Simulation summary

ReK₂Br₅Cl [I4mm] by r2SCAN+rVV10 shifted to the HSE06 gap -> refractive index at long wavelengths 1.97, electronic permittivity 3.87, refractive index at 589 nm 2.06, birefringence at long wavelengths 0.045, birefringence at 589 nm 0.064, Abbe number 11
NpNaK₂Cl₆ [P2₁/c] by r2SCAN+rVV10 shifted to the HSE06 gap -> refractive index at long wavelengths 1.63, electronic permittivity 2.67, refractive index at 589 nm 1.65, birefringence at long wavelengths 0.016, birefringence at 589 nm 0.019, Abbe number 45
Ag2CuRhF6 [P21/c] by r2SCAN shifted to the HSE06 gap -> refractive index at long wavelengths 2.51, electronic permittivity 6.31, refractive index at 589 nm 4.83, birefringence at long wavelengths 0.013, birefringence at 589 nm 0.071, onset of direct absorption at 1 per μm 1.96 eV
Sr2InSbSe5 [Cmc21] by r2SCAN+rVV10 shifted to the HSE06 gap -> refractive index at long wavelengths 2.88, electronic permittivity 8.32, refractive index at 589 nm 3.45, birefringence at long wavelengths 0.255, birefringence at 589 nm 0.534, onset of direct absorption at 1 per μm 2.12 eV
CdAc₂N₂Br₂ [C2/m] by r2SCAN+rVV10 shifted to the HSE06 gap -> refractive index at long wavelengths 2.23, electronic permittivity 4.98, refractive index at 589 nm 2.32, birefringence at long wavelengths 0.051, birefringence at 589 nm 0.063, Abbe number 18
NH4GaBP2O8(OH) [P21/c] by r2SCAN shifted to the HSE06 gap -> refractive index at long wavelengths 1.57, electronic permittivity 2.48, refractive index at 589 nm 1.58, birefringence at long wavelengths 0.014, birefringence at 589 nm 0.014, Abbe number 86
C₅H₂AgN₅ [Pna2₁] by r2SCAN+rVV10 shifted to the HSE06 gap -> refractive index at long wavelengths 2.02, electronic permittivity 4.06, refractive index at 589 nm 2.13, birefringence at long wavelengths 0.374, birefringence at 589 nm 0.397, Abbe number 9.9
Rb2LiCl3 [Cmcm] by r2SCAN+rVV10 shifted to the HSE06 gap -> refractive index at long wavelengths 1.60, electronic permittivity 2.57, refractive index at 589 nm 1.62, birefringence at long wavelengths 0.007, birefringence at 589 nm 0.008, Abbe number 53